Calculations on Ra2MgF6 (I4/mmm) with r²SCAN yield a valence-band separation Ev1 − Ev2 of 0.00 eV.

With r²SCAN+rVV10, we obtain for As2 Ba4 O1 (I4mm) a valence-band separation Ev1 − Ev2 of 0.00 eV.

Calculations on Ag1 B3 O5 (Pna21) with r²SCAN yield a valence-band separation Ev1 − Ev2 of 0.00 eV.

With r²SCAN+rVV10, we obtain for Cl6 I2 Na3 Pa1 (C2/m) a valence-band separation Ev1 − Ev2 of 0.00 eV.

With r²SCAN, we obtain for B1 Br1 Ca2 N2 (R-3m) a valence-band separation Ev1 − Ev2 of 0.35 eV.

Calculations on GaF3 (Fd-3m) with r²SCAN yield a valence-band separation Ev1 − Ev2 of 0.00 eV.

Calculations on Lu1 Rb1 Se4 (P4/nbm) with r²SCAN+rVV10 yield a valence-band separation Ev1 − Ev2 of 0.80 eV.

With r²SCAN+rVV10, we obtain for Tl3SmBi2S6 (C2/m) a valence-band separation Ev1 − Ev2 of 0.62 eV.

With r²SCAN, we obtain for Ac2 O6 Pb1 Sr1 (R3) a valence-band separation Ev1 − Ev2 of 0.06 eV.

With r²SCAN+rVV10, we obtain for Ba2 La1 Li1 Te4 (P2/m) a valence-band separation Ev1 − Ev2 of 0.00 eV.

Calculations on Cd1 Mg1 O4 Zn2 (I-42m) with r²SCAN yield a valence-band separation Ev1 − Ev2 of 0.04 eV.

Calculations on I1 Lu1 O4 Sb2 (P4/mmm) with r²SCAN yield a valence-band separation Ev1 − Ev2 of 0.31 eV.

With r²SCAN+rVV10, we obtain for Cs1 Te8 Tm5 (C2/m) a valence-band separation Ev1 − Ev2 of 0.01 eV.

With r²SCAN+rVV10, we obtain for As1 Cd1 Cl6 Cs1 (P312) a valence-band separation Ev1 − Ev2 of 0.64 eV.

With r²SCAN, we obtain for AcMgTcO6 (P312) a valence-band separation Ev1 − Ev2 of 0.13 eV.

Calculations on Cl1 F1 Sn1 (Pnma) with r²SCAN+rVV10 yield a valence-band separation Ev1 − Ev2 of 0.00 eV.

Calculations on Ba3 La1 Lu1 S6 (R-3c) with r²SCAN+rVV10 yield a valence-band separation Ev1 − Ev2 of 0.00 eV.

With r²SCAN+rVV10, we obtain for Tl2HfSe3 (P21/m) a valence-band separation Ev1 − Ev2 of 0.62 eV.

With r²SCAN, we obtain for Lu2 O4 Sr1 (Fd-3m) a valence-band separation Ev1 − Ev2 of 0.00 eV.

Calculations on Li4Tb3ErTe8 (R-3m) with r²SCAN+rVV10 yield a valence-band separation Ev1 − Ev2 of 0.00 eV.

Calculations on Ge2 Li1 N3 (Cmc21) with r²SCAN yield a valence-band separation Ev1 − Ev2 of 0.00 eV.

Calculations on Br3 Cu1 Fr1 (I4/mmm) with r²SCAN+rVV10 yield a valence-band separation Ev1 − Ev2 of 0.40 eV.

Calculations on C9H14N4O4 (P21) with r²SCAN+rVV10 yield a valence-band separation Ev1 − Ev2 of 0.00 eV.

With r²SCAN+rVV10, we obtain for C14H14N4S4 (C2/c) a valence-band separation Ev1 − Ev2 of 0.00 eV.

With r²SCAN+rVV10, we obtain for Bi1 Se3 Si1 (R-3) a valence-band separation Ev1 − Ev2 of 1.05 eV.

Calculations on K3ErTm2Se6 (C2/m) with r²SCAN+rVV10 yield a valence-band separation Ev1 − Ev2 of 0.00 eV.

With r²SCAN+rVV10, we obtain for K3 Se6 Tm2 Y1 (C2/m) a valence-band separation Ev1 − Ev2 of 0.00 eV.

With r²SCAN+rVV10, we obtain for Bi2 Cl1 S4 Sb1 (C2/m) a valence-band separation Ev1 − Ev2 of 1.43 eV.

Calculations on W2MoSe2S4 (P3m1) with r²SCAN+rVV10 yield a valence-band separation Ev1 − Ev2 of 0.13 eV.

With r²SCAN+rVV10, we obtain for Ag2 Rb2 S2 Se2 Zr1 (C2) a valence-band separation Ev1 − Ev2 of 0.14 eV.

With r²SCAN, we obtain for La1 N1 O2 Ti1 (P21) a valence-band separation Ev1 − Ev2 of 0.25 eV.

With r²SCAN+rVV10, we obtain for C9H12N4S2 (Fdd2) a valence-band separation Ev1 − Ev2 of 0.00 eV.